Simulation summary

formula; symmetry; system; functional; remark; result; expt.
ZnCu2Sr2O2S2(100) slab; I4/mmm, No. 139; 6.0-Å-thick slab; HSE; -; electron affinity 2.85 eV; -
Ti2TaZn; P4/mmm; (110) surface, 9.1 Å film; AM05; -; calculated band gap 0.00 eV; -
ordered Mg0.5Hg0.5S; Pmc2_1, No. 26; neutral Mg vacancy defect (Vac(Mg)), supercell of 32 atoms; r²SCAN; -; "calculated widest gap near the Fermi level 1.477 eV; calculated gap between filled and empty levels 0.000 eV"; -
LuYO3; Pnma, No. 62; -; HSE; -; "onset of strong absorption (10 per μm) 6.957 eV; reflectance at 589 nm 11.62 %; refractive index at 589 nm 2.034; extinction coefficient at 589 nm 0.000; refractive index at 193 nm 2.603; extinction coefficient at 193 nm 0.017"; -
AlTa3(010) slab; Cmcm, No. 63; 14.2-Å-thick slab; GGA-PBEsol; -; work function 4.56 eV; -
In2RuHf6; P-62m, No. 189; neutral Ru on the Hf site (Ru(Hf)) (14-fold site), supercell of 27 atoms; GGA-PBEsol; -; density of states within about 0.4 eV of the Fermi level 0.858 states/eV per atom; -
corundum-type In2O3; R-3c, No. 167; O-site As (As(O)), site fraction 1/24; r²SCAN; -; "lattice constant a 5.584 Å; lattice constant c 14.73 Å; mean distance from the doped site to its 4 nearest neighbours 2.499 Å; change in volume per atom 3.907 %"; -
Mg2Ba2AsPH2; P31m, No. 157; -; PET-MAD-S 1.6 (machine-learned potential); -; "shear modulus (Hill average) 26.38 GPa; Young's modulus (Hill average) 64.78 GPa; highest zone-centre vibration of the computed cell 1153 cm⁻¹; energy of mixing from BaMgAsH and BaMgPH in the P3m1 structure 0.267 meV/atom; Poisson's ratio (Hill average) 0.228; longitudinal speed of sound in a polycrystal 4.292 km/s"; -
ZnRuBaP; P4/nmm, No. 129; -; GGA-PBEsol; without LO-TO splitting; highest zone-center phonon frequency 381 cm⁻¹; -
CdTlSbCl6(11-20) slab; P312, No. 149; 10.2-Å-thick slab; HSEsol; -; calculated smallest direct gap 4.168 eV; -
GaCu2Ca2(010) slab; C2/c, No. 15; 5.6-Å-thick slab; r²SCAN; -; work function 2.89 eV; -
AgLiSr2Te2F2; P-4m2, No. 115; -; GGA-PBEsol; -; volume 21.7 Å³ per atom; -
Pd5Rh(010) slab; Cmmm, No. 65; 5.8-Å-thick slab; r²SCAN; -; work function 5.07 eV; -
L12 Cu3Pd; -; -; SCAN+rVV10; -; density of states within about 0.4 eV of the Fermi level 0.369 states/eV per atom; -
SrCF; C2/m; (010) surface, 8.1 Å film; r2SCAN+rVV10; -; surface energy 0.81 J/m²; -
Sn2Cu3Pd4; C2/m, No. 12; -; r²SCAN; -; calculated band gap 0.00 eV; -
Mo3WS2Te6; Pm, No. 6; -; r2SCAN+D3(BJ); -; "lattice constant a 6.197 Å; lattice constant b 3.393 Å; lattice constant c 13.63 Å"; -
Hf2Zr2MoC5; R3m; neutral Mo-on-Zr antisite (site 2 of 2), 30-atom cell; GGA-PBEsol; -; density of states within about 0.4 eV of the Fermi level 0.291 states/eV per atom; -
ReMoS3Se; P2/m, No. 10; -; r2SCAN+D3(BJ); -; volume 18.4 Å³ per atom; -
Fe2Nb; Fd-3m, No. 227; Fe-site Zn (Zn(Fe)), site fraction 1/16; r²SCAN; -; "density of states within about 0.4 eV of the Fermi level 1.010 states/eV per atom; spin polarisation near the Fermi level 26.67 %; largest spin moment on one atom 2.458 μB"; -
HfSiO4; I41/amd; -; HSE; -; "lattice constant a 6.560 Å; lattice constant c 5.946 Å; density 7.024 g/cm³; mean distance to the nearest neighbour 1.703 Å; mean distance from Si to its 4 nearest neighbours 1.621 Å"; a = 6.581 Å (zircon type (hafnon), synthetic), density 6.97 g/cm³ (zircon type (hafnon), synthetic)
luzonite (Cu3AsS4); -; As-site Pb (Pb(As)), site fraction 1/4; r2SCAN+SOC; doubtful: it includes the strain energy of another functional's geometry; substitution energy -0.04 eV; -
Au4PdSc(010) slab; C2/m, No. 12; 8.6-Å-thick slab; GGA-PBEsol; -; density of states within about 0.2 eV of the Fermi level 0.506 states/eV per atom; -
Ga2In3Y3N8; Pm, No. 6; neutral N vacancy defect (Vac(N)) (site 5 of 8), supercell of 32 atoms; r²SCAN; -; "mean outward shift of the defect site's first shell of neighbours -0.053 Å; largest shift of a host atom 0.138 Å"; -